At the PBEsol on r2SCAN geometries level, vanadium diffusion via vacancies in TiSi [#62] (on the Ti site, paired with a V_Ti, axes b < c < a, rich limits from the pure elements or spontaneous vacancy formation, competing phases ignored) (remark: the same calculation in r2SCAN missed its lab check; diffusion in real samples may be far faster) shows a diffusion activation energy at the equilibrium vacancy concentration under Ti-rich conditions of 6.78 eV and a diffusion activation energy at the equilibrium vacancy concentration under Si-rich conditions of 5.07 eV.

According to r²SCAN, Ir diffusion via vacancies in NbSi<sub>2</sub> [#180] (at a Nb lattice site with a paired Nb vacancy, rich limits bounded by the pure elements or by spontaneously forming vacancies, no competing compounds included) (remark: this method missed its lab check; an upper bound; diffusion in real samples may be far faster) has a diffusion activation energy at the equilibrium vacancy concentration under Nb-rich conditions of 8.53 eV and a diffusion activation energy at the equilibrium vacancy concentration under Si-rich conditions of 6.92 eV.